Calculated properties

Hf2CoGe2 (C2/m) by DFT (r2SCAN) => field gradient Vzz (Co) -4.24 ×10²¹ V/m², field gradient's asymmetry (Co) 0.33, quadrupole coupling size (Co) 43.1 MHz, highest NQR line (Co) 9.13 MHz
ErCoGe₂ (No. 63) by DFT (r2SCAN) => field gradient Vzz (Co) 0.36 ×10²¹ V/m², field gradient's asymmetry (Co) 0.68, quadrupole coupling size (Co) 3.70 MHz, highest NQR line (Co) 0.753 MHz
CaAgP (Pnma) by DFT (r2SCAN) => field gradient Vzz (Ca) 0.83 ×10²¹ V/m², field gradient's asymmetry (Ca) 0.36, quadrupole coupling size (Ca) 0.815 MHz, highest NQR line (Ca) 0.172 MHz, field gradient Vzz (Ag) -2.66 ×10²¹ V/m², field gradient's asymmetry (Ag) 0.94
RaGa2Te4 (I422) by r²SCAN+rVV10 => field gradient Vzz (Te) -37.1 ×10²¹ V/m², field gradient's asymmetry (Te) 0.37
SrAu(SeO3)2 (C2/c) by DFT (r2SCAN) => field gradient Vzz (Sr) -2.28 ×10²¹ V/m², field gradient's asymmetry (Sr) 0.32, quadrupole coupling size (Sr) 16.8 MHz, highest NQR line (Sr) 2.78 MHz, field gradient Vzz (Se) -34.9 ×10²¹ V/m², field gradient's asymmetry (Se) 0.16
LaNiGaN (No. 129) by DFT (r2SCAN) => field gradient Vzz (N) 1.50 ×10²¹ V/m², field gradient's asymmetry (N) 0.00, quadrupole coupling size (N) 0.739 MHz, highest NQR line (N) 0.555 MHz
C15H15BF4N2 (P21) by r²SCAN+rVV10 => field gradient Vzz (B) -0.059 ×10²¹ V/m², field gradient's asymmetry (B) 0.54, quadrupole coupling size (B) 0.058 MHz, highest NQR line (B) 0.031 MHz
TaSe₄At (No. 2) by r²SCAN+rVV10 => field gradient Vzz (Ta) 8.55 ×10²¹ V/m², field gradient's asymmetry (Ta) 0.49, quadrupole coupling size (Ta) 655 MHz, highest NQR line (Ta) 137 MHz, field gradient Vzz (At) 94.0 ×10²¹ V/m², field gradient's asymmetry (At) 0.96
GdCuAs2 (P4/nmm) by DFT (r2SCAN) => field gradient Vzz (Gd) 2.21 ×10²¹ V/m², field gradient's asymmetry (Gd) 0.00, quadrupole coupling size (Gd) 67.9 MHz, highest NQR line (Gd) 34.0 MHz, field gradient Vzz (Cu) 0.86 ×10²¹ V/m², field gradient's asymmetry (Cu) 0.00
LaCH (C2/m) by DFT (r2SCAN) => field gradient Vzz (H) -0.13 ×10²¹ V/m², field gradient's asymmetry (H) 0.59, quadrupole coupling size (H) 0.0086 MHz, highest NQR line (H) 0.0078 MHz
Ag₇Au₂In₂ (No. 12) by DFT (r2SCAN) => field gradient Vzz (In) 11.6 ×10²¹ V/m², field gradient's asymmetry (In) 0.44, quadrupole coupling size (In) 216 MHz, highest NQR line (In) 35.4 MHz
YHf₂In₄ (No. 139) by DFT (r2SCAN) => field gradient Vzz (Y) 8.04 ×10²¹ V/m², field gradient's asymmetry (Y) 0.00, field gradient Vzz (Hf) -19.0 ×10²¹ V/m², field gradient's asymmetry (Hf) 0.00, quadrupole coupling size (Hf) 1549 MHz, highest NQR line (Hf) 332 MHz
ZrFe2Al5 (Cmme) by DFT (r2SCAN) => field gradient Vzz (Zr) -0.71 ×10²¹ V/m², field gradient's asymmetry (Zr) 0.56, quadrupole coupling size (Zr) 3.01 MHz, highest NQR line (Zr) 0.857 MHz, field gradient Vzz (Fe) -1.26 ×10²¹ V/m², field gradient's asymmetry (Fe) 0.30
ScRhIn (P-62m) by DFT (r2SCAN) => field gradient Vzz (Sc) -1.69 ×10²¹ V/m², field gradient's asymmetry (Sc) 0.65, quadrupole coupling size (Sc) 8.97 MHz, highest NQR line (Sc) 1.84 MHz, field gradient Vzz (In) 10.1 ×10²¹ V/m², field gradient's asymmetry (In) 0.37
NaLi5At6 (C2/m) by r²SCAN+rVV10 => field gradient Vzz (Na) 0.054 ×10²¹ V/m², field gradient's asymmetry (Na) 0.40, quadrupole coupling size (Na) 0.135 MHz, highest NQR line (Na) 0.070 MHz
Hf₄CuGa (No. 124) by DFT (r2SCAN) => field gradient Vzz (Hf) 14.5 ×10²¹ V/m², field gradient's asymmetry (Hf) 0.26, quadrupole coupling size (Hf) 1184 MHz, highest NQR line (Hf) 252 MHz, field gradient Vzz (Cu) 3.28 ×10²¹ V/m², field gradient's asymmetry (Cu) 0.00
Cu₅Zn₄ (No. 139) by DFT (r2SCAN) => field gradient Vzz (Zn) -0.73 ×10²¹ V/m², field gradient's asymmetry (Zn) 0.65, quadrupole coupling size (Zn) 2.15 MHz, highest NQR line (Zn) 0.602 MHz
HfCoGe₂ (No. 129) by DFT (r2SCAN) => field gradient Vzz (Hf) -9.71 ×10²¹ V/m², field gradient's asymmetry (Hf) 0.16, quadrupole coupling size (Hf) 791 MHz, highest NQR line (Hf) 169 MHz, field gradient Vzz (Co) -1.85 ×10²¹ V/m², field gradient's asymmetry (Co) 0.88
Mn2Fe5SiB2 (P4/mbm) by DFT (r2SCAN) => field gradient Vzz (Mn) 3.05 ×10²¹ V/m², field gradient's asymmetry (Mn) 0.38, quadrupole coupling size (Mn) 24.3 MHz, highest NQR line (Mn) 7.11 MHz, field gradient Vzz (Si) 1.30 ×10²¹ V/m², field gradient's asymmetry (Si) 0.00
molybdenum nickel boride (No. 71) by DFT (r2SCAN) => field gradient Vzz (Mo) 1.33 ×10²¹ V/m², field gradient's asymmetry (Mo) 0.57, quadrupole coupling size (Mo) 0.707 MHz, highest NQR line (Mo) 0.201 MHz, field gradient Vzz (Ni) 2.89 ×10²¹ V/m², field gradient's asymmetry (Ni) 0.63
Tl3ZrBr7 (Cm) by r²SCAN+rVV10 => field gradient Vzz (Zr) -0.42 ×10²¹ V/m², field gradient's asymmetry (Zr) 0.34, quadrupole coupling size (Zr) 1.77 MHz, highest NQR line (Zr) 0.520 MHz
Y2Zr2O5Se2 (I4/mmm) by DFT (r2SCAN) => field gradient Vzz (Y) 2.91 ×10²¹ V/m², field gradient's asymmetry (Y) 0.00, field gradient Vzz (Zr) 5.06 ×10²¹ V/m², field gradient's asymmetry (Zr) 0.00, quadrupole coupling size (Zr) 21.5 MHz, highest NQR line (Zr) 6.46 MHz
VRhP (No. 62) by DFT (r2SCAN) => field gradient Vzz (V) 2.65 ×10²¹ V/m², field gradient's asymmetry (V) 0.61, quadrupole coupling size (V) 3.34 MHz, highest NQR line (V) 0.687 MHz, field gradient Vzz (Rh) -0.46 ×10²¹ V/m², field gradient's asymmetry (Rh) 0.57
YMg₂Pd₉ (No. 166) by DFT (r2SCAN) => field gradient Vzz (Y) 8.25 ×10²¹ V/m², field gradient's asymmetry (Y) 0.00, field gradient Vzz (Mg) 0.14 ×10²¹ V/m², field gradient's asymmetry (Mg) 0.00, quadrupole coupling size (Mg) 0.684 MHz, highest NQR line (Mg) 0.205 MHz